Computed values

Within MACE-MPA-0+D3(BJ) (machine-learned potential), BiSbOSe2 [Cmc21] (remark: without LO-TO splitting) is found to have a top optical phonon of 383 cm⁻¹.
NpS [Fm-3m, no. 225] was studied in PET-OMat-S (machine-learned potential) (remark: without LO-TO splitting), where its top optical phonon equals 286 cm⁻¹.
HfZr2Mg3 [I4/mmm] was studied in PET-OMAD-S (machine-learned potential) (remark: without LO-TO splitting), where its top optical phonon equals 277 cm⁻¹.
Ge2NZr6 [P-31m, no. 162] was studied in DFT-HSE06 (remark: without LO-TO splitting), where its top optical phonon equals 398 cm⁻¹.
Within PET-MAD-S 1.6 (machine-learned potential), HgPbTe3Zn [I4mm, no. 107] (remark: without LO-TO splitting) is found to have a top optical phonon of 139 cm⁻¹.
GeMgNSr2 [P2_1/m, no. 11] was studied in DFT-r2SCAN (remark: without LO-TO splitting), where its top optical phonon equals 544 cm⁻¹.
Ge2Pt2Y [P4/nmm, no. 129] (under an applied pressure of 6 GPa) was studied in DFT-r2SCAN (remark: doubtful: the cell's symmetry or starting geometry may have kept it from a lower structure; without LO-TO splitting), where its top optical phonon equals 278 cm⁻¹.
Within PET-OMAD-S (machine-learned potential), In4AlP2Sb3 [C2] (remark: without LO-TO splitting) is found to have a top optical phonon of 396 cm⁻¹.
Within PET-MAD-S 1.6 (machine-learned potential), AgIn3As2S2 [P-4m2] (remark: without LO-TO splitting) is found to have a top optical phonon of 281 cm⁻¹.
HgPb2SSeTe [Cm, no. 8] was studied in DFT-r2SCAN (remark: without LO-TO splitting), where its top optical phonon equals 205 cm⁻¹.
Within MACE-MPA-0+D3(BJ) (machine-learned potential), Ba2O6ScTa [Pmm2, no. 25] (remark: without LO-TO splitting) is found to have a top optical phonon of 749 cm⁻¹.
Within DFT-PBEsol, CoCuAgAl3 [I4/mmm] (remark: without LO-TO splitting) is found to have a top optical phonon of 348 cm⁻¹.